Computed values

formula & space group & expt. & theory & result \\
\hline
Hf16Ni31HgAl16 & I-43m & - & DFT-r2SCAN & mass per unit volume 9.86 g/cm³; cohesive energy per atom 5.35 eV per atom; electronic density of states at the Fermi level N(E$_{F}$) 0.687 per eV per atom \\
β-PbO$_{2}$ & P4$_{2}$/mnm & density 9.643 g/cm³ (plattnerite (tetragonal, C4)) & r2SCAN+U & mass per unit volume 9.39 g/cm³; electronic density of states at the Fermi level N(E$_{F}$) 0.043 per eV per atom \\
KIr$_{3}$O$_{6}$ & P6$_{3}$/m & - & DFT-r2SCAN & mass per unit volume 7.34 g/cm³; ΔE vs. competing phases 109 meV/atom; cohesive energy per atom 4.86 eV per atom; electronic density of states at the Fermi level N(E$_{F}$) 0.70 per eV per atom \\
NbTeSeI$_{2}$ & P1 & - & r2SCAN+D4 & mass per unit volume 5.63 g/cm³ \\
B$_{2}$CS & I$\bar{4}$2d & - & DFT-r2SCAN & mass per unit volume 3.09 g/cm³; ΔE vs. competing phases 75 meV/atom; cohesive energy per atom 5.96 eV per atom \\
TlIn$_{3}$P$_{4}$ & I$\bar{4}$2m & - & r2SCAN+rVV10 & mass per unit volume 5.39 g/cm³; ΔE vs. competing phases 54 meV/atom; cohesive energy per atom 3.28 eV per atom \\
AlTa$_{2}$CS$_{2}$ & P6$_{3}$/mmc & - & r2SCAN+rVV10 & mass per unit volume 9.17 g/cm³; cohesive energy per atom 6.43 eV per atom; electronic density of states at the Fermi level N(E$_{F}$) 0.322 per eV per atom \\
ZrSe$_{3}$ & P2$_{1}$/m & - & optB86b-vdW & mass per unit volume 5.72 g/cm³; ΔE vs. competing phases -56 meV/atom \\
Sr$_{3}$Zn$_{2}$As$_{2}$S$_{2}$ & R$\bar{3}$m & - & r2SCAN+rVV10 & mass per unit volume 4.61 g/cm³; ΔE vs. competing phases 2 meV/atom; cohesive energy per atom 3.94 eV per atom \\
SbB4Br4 & P4/nnc & - & r2SCAN+rVV10 & mass per unit volume 3.85 g/cm³; ΔE vs. competing phases 192 meV/atom; cohesive energy per atom 3.93 eV per atom \\
Ca$_{2}$HfO$_{4}$ & Pbca & - & DFT-r2SCAN & mass per unit volume 5.58 g/cm³; ΔE vs. competing phases 37 meV/atom; cohesive energy per atom 6.63 eV per atom \\
ScPd$_{7}$ & I4/mmm & - & DFT-r2SCAN & mass per unit volume 10.72 g/cm³; ΔE vs. competing phases 8 meV/atom; cohesive energy per atom 4.55 eV per atom; electronic density of states at the Fermi level N(E$_{F}$) 1.11 per eV per atom \\
La$_{2}$O$_{3}$ & R$\bar{3}$c & La2O3 (P-3m1): density 6.51 g/cm³ (theoretical full density), cohesive energy 7.04 eV per atom & DFT-r2SCAN & mass per unit volume 6.14 g/cm³; ΔE vs. competing phases 51 meV/atom; cohesive energy per atom 6.91 eV per atom \\
CsRbS & F$\bar{4}$3m & - & vdW-DF-cx & mass per unit volume 3.39 g/cm³; ΔE vs. competing phases 39 meV/atom \\
LiAlB8 & Pmn21 & - & DFT-r2SCAN & mass per unit volume 2.38 g/cm³; ΔE vs. competing phases 73 meV/atom; cohesive energy per atom 5.57 eV per atom; electronic density of states at the Fermi level N(E$_{F}$) 0.01 per eV per atom \\
Hf8N & Pnnm & - & DFT-r2SCAN & mass per unit volume 13.13 g/cm³; ΔE vs. competing phases 7 meV/atom; cohesive energy per atom 6.66 eV per atom; electronic density of states at the Fermi level N(E$_{F}$) 0.58 per eV per atom \\